DFT results

crystal	symmetry	case	theory	remark	result
Fe3Si	P63/mmc, no. 194	In dopant on a Si site, 16.7% In doping	HISS	-	density of states within about 0.4 eV of the Fermi level 0.256 states/eV per atom; spin polarisation near the Fermi level -8.87 %; net spin moment of the cell 51.86 μB; largest spin moment on one atom 3.076 μB
SnSi4CGe4	I-4m2	neutral Si vacancy (next to 4 Ge), 50-atom cell	vdW-DF2	-	density of states within about 0.4 eV of the Fermi level 0.147 states/eV per atom
fluorite-type PtAl2	Fm-3m	Ir substituting for Pt, 1 in 8	DFT-PBEsol	-	density of states within about 0.4 eV of the Fermi level 0.403 states/eV per atom
Ni2B	I4/mcm, no. 140	Ga dopant on a B site, 1/8 substitution	WC	-	density of states within about 0.4 eV of the Fermi level 0.701 states/eV per atom
Pt6CoFeMn8	Fmmm, no. 69	-	DFT-PBEsol	not the ground state	density of states within about 0.4 eV of the Fermi level 0.743 states/eV per atom; spin polarisation near the Fermi level 27.90 %; largest spin moment on one atom 3.634 μB; energy of mixing from Mn4FePt3 and Mn4CoPt3 in the Pmmm structure 1.079 meV/atom
Al4CoTi	Amm2, no. 38	neutral Al-on-Co antisite, supercell size: 36 atoms	optB88-vdW	-	density of states within about 0.4 eV of the Fermi level 0.529 states/eV per atom
RuNb4	P-1, no. 2	-	HISS	-	density of states within about 0.4 eV of the Fermi level 0.563 states/eV per atom
Mg3Ge2	P43212, no. 96	-	DFT-r2SCAN	-	density of states within about 0.4 eV of the Fermi level 0.270 states/eV per atom
Ga2YSb	P4/mmm, no. 123	neutral Y-on-Sb antisite, supercell size: 32 atoms	DFT-HSE06	-	density of states within about 0.4 eV of the Fermi level 0.370 states/eV per atom
Co2AlGe	P4/mmm	In substituting for Ge, 1 in 8	r2SCAN+rVV10	doubtful: the cells may be in different spin or electronic states, so their differences needn't come from the stated change	density of states within about 0.4 eV of the Fermi level 0.308 states/eV per atom
AgAl7	Fm-3m	-	r2SCAN+SOC	-	density of states within about 0.4 eV of the Fermi level 0.326 states/eV per atom
AlRhY4	F-43m, no. 216	-	HSE03	-	density of states within about 0.4 eV of the Fermi level 0.682 states/eV per atom
GaNi5As	P4/mmm, no. 123	-	DFT (LDA)	-	density of states within about 0.4 eV of the Fermi level 0.447 states/eV per atom
Al2TaTi5C4	P-3m1, no. 164	neutral vacant Ti site (site 1 of 3), supercell size: 48 atoms	DFT-PBEsol	-	density of states within about 0.4 eV of the Fermi level 0.389 states/eV per atom
Al6CoRu5	P4/mmm, no. 123	neutral vacant Ru site (site 2 of 3), supercell size: 24 atoms	DFT (LDA)	-	density of states within about 0.4 eV of the Fermi level 0.695 states/eV per atom
In6Pt4Ba	P-6m2, no. 187	neutral vacant In site (11-fold site), supercell size: 33 atoms	HSE03	-	density of states within about 0.4 eV of the Fermi level 0.343 states/eV per atom
Ni2La2GeSi	P4mm, no. 99	In dopant on a Si site, 1/4 substitution	DFT-HSE06	-	density of states within about 0.4 eV of the Fermi level 0.529 states/eV per atom
La8Rh3Co	R-3m	-	DFT-HSE06	-	density of states within about 0.4 eV of the Fermi level 0.797 states/eV per atom
AlIn2Hf9	P4/mmm, no. 123	neutral Al-on-In antisite, supercell size: 24 atoms	DFT-HSE06	-	density of states within about 0.4 eV of the Fermi level 0.668 states/eV per atom
FeCa2N2	C2/m, no. 12	C dopant on a N site (next to 2 Fe), 1/12 substitution	DFT-PBEsol	not the ground state	density of states within about 0.4 eV of the Fermi level 0.364 states/eV per atom; spin polarisation near the Fermi level 1.58 %; net spin moment of the cell 10.82 μB; largest spin moment on one atom 1.445 μB
CdMgB4	Pmmm, no. 47	-	DFT-r2SCAN	-	density of states within about 0.4 eV of the Fermi level 0.196 states/eV per atom
Ca2Pd3Bi	R-3m	-	r2SCAN+rVV10	-	density of states within about 0.4 eV of the Fermi level 0.439 states/eV per atom
Ti4MgS8	R-3m, no. 166	-	DFT-PBEsol	-	density of states within about 0.4 eV of the Fermi level 0.434 states/eV per atom
Ir12MoTa11	Cm, no. 8	-	DFT-PBEsol	-	density of states within about 0.4 eV of the Fermi level 0.743 states/eV per atom
Ta2PdC	R-3m	neutral C vacancy, 28-atom cell	HISS	-	density of states within about 0.4 eV of the Fermi level 0.421 states/eV per atom
Ni4Y2Ge3Si	P-4m2, no. 115	neutral Ge-on-Ni antisite (site 1 of 3), supercell size: 30 atoms	r2SCAN-L	-	density of states within about 0.4 eV of the Fermi level 0.444 states/eV per atom
TaB2	P-3m1, no. 164	Y dopant on a Ta site, 1/18 substitution	r2SCAN+SOC	-	density of states within about 0.4 eV of the Fermi level 0.299 states/eV per atom
GaZr4Sb	P4/mcc, no. 124	neutral H interstitial defect, supercell size: 24 atoms	DFT-PBEsol	-	density of states within about 0.4 eV of the Fermi level 0.629 states/eV per atom
FeSi2	P4/mmm, no. 123	-	r2SCAN+SOC	-	density of states within about 0.4 eV of the Fermi level 0.376 states/eV per atom
GaIn3La12	P4/mmm, no. 123	Hf dopant on a La site (site 3 of 5), 1/24 substitution	DFT-r2SCAN	-	density of states within about 0.4 eV of the Fermi level 1.106 states/eV per atom
Mo2Ti2C3	R-3m, no. 166	N dopant on a C site (next to 6 Ti), 1/12 substitution	HSE12s	-	density of states within about 0.4 eV of the Fermi level 0.212 states/eV per atom
La2BaSe3	P-3m1, no. 164	Cl dopant on a Se site (next to 3 Ba and 3 La), 1/12 substitution	DFT-PBEsol	-	density of states within about 0.4 eV of the Fermi level 0.511 states/eV per atom